DFT results

Q: What does r2SCAN+rVV10 give for the reaction O2 → O* + O* (dissociative adsorption) on clean Ta(110) (1.23 nm² surface cell)?
A: The difference in zero-point energy between the product and the separated reactants (product minus reactants) is 0.06 eV.

Q: What does HSE06 on r2SCAN geometries give for a Ga atom (bonded to 4 O; 3.91 Å from the defect) at an O vacancy (charge +2; the missing O was bonded to 1 In and 2 Ga; nearest metals In at 2.1 Å, Ga at 2.2 Å, Ga at 2.4 Å, Ga at 3.0 Å and Ga at 3.7 Å) in amorphous InGaO_x (In/Ga = 1/2) (remark: such values missed their lab check; a learned potential made the glass; includes a lasting rearrangement of the glass)?
A: The C_Q(⁷¹Ga) is 19.8 MHz.

Task: estimate the ωB97M-V/C-PCM//B3LYP-D4 result for the aqueous cleavage of the Si-C bond of SiF3-CH2NH2 (a cluster model of a low-k film, as made or after a plasma) by water (3 further explicit waters, in pure water, associative path) (remark: this method missed its lab check; the change with temperature is unreliable).
Answer: log10 k (Eyring, per bond, k in s⁻¹, 80 °C, pure water) -7.0 and log10 k (Eyring, per bond, k in s⁻¹, 160 °C, pure water) -3.4

Q: What does HSE06 hybrid DFT give for the Be–S complex (Be_{C}–S_{C}) in diamond (carbon) (charge -1, spin 1/2, about Cs symmetry, nucleus: C with 3 C at 1.50 to 1.54 Å and 1 S at 1.78 Å, 1.78 Å from the atom with the most spin)?
A: The principal ¹³C hyperfine coupling constant of smallest magnitude is 154 MHz, the ¹³C hyperfine principal value A_2 (intermediate in magnitude) is 154 MHz, the ¹³C hyperfine tensor eigenvalue with the largest absolute value is 183 MHz and the core spin-polarisation contribution to the ¹³C Fermi contact term is -8.07 MHz.